Calculated properties

With PET-OMat-S (machine-learned potential), we obtain for neutral interstitial H in orthorhombic GaAs (Cmc2_1, #36) (in-plane strain: +1% biaxial, plane: (10-10), cell size: 32 atoms, μ_As at the As-rich limit) a defect formation energy of 1.23 eV.

Calculations on neutral interstitial O in WC-type NbN (in-plane strain: -0.5% biaxial, plane: (0001), cell size: 36 atoms, μ_Nb at the Nb-rich limit) with SevenNet-l3i5 (machine-learned potential) yield a defect formation energy of 1.43 eV.

With MACE-MPA-0 (machine-learned potential), we obtain for a neutral Zn-on-Cd antisite (site 1 of 2) in CdZn2Te3 (Cm) (36-atom cell, from the pure elements) a defect formation energy of -0.08 eV.

Calculations on a neutral missing vanadium atom in trigonal MoVS2Te2 (P3m1, #156) (24-atom simulation cell, with respect to the elemental phases) with r2SCAN+D3(BJ) (remark: doubtful: it includes the strain energy of another functional's geometry) yield a defect formation energy of 3.19 eV.

Calculations on a neutral missing Ag atom (site 1 of 2) in orthorhombic Ag3Zn3Ge2 (Pmm2, #25) (32-atom simulation cell, with respect to the elemental phases) with r2SCAN meta-GGA (remark: doubtful: it includes the strain energy of another functional's geometry) yield a defect formation energy of 0.31 eV.

Calculations on a neutral missing Se atom in monoclinic ordered MnSe0.5Te0.5 (Cm, #8) (32-atom simulation cell, with respect to the elemental phases) with DFT (PBE) yield a defect formation energy of 3.85 eV.

With r2SCAN meta-GGA, we obtain for a neutral Cu vacancy in CuAl5 (P-3m1) (48-atom cell, Al-rich) a defect formation energy of 0.59 eV.

Calculations on neutral Se on the Te site in trigonal WMoSe3Te (P3m1, #156) (24-atom simulation cell, with respect to the elemental phases) with PBE+D3(BJ) yield a defect formation energy of -0.75 eV.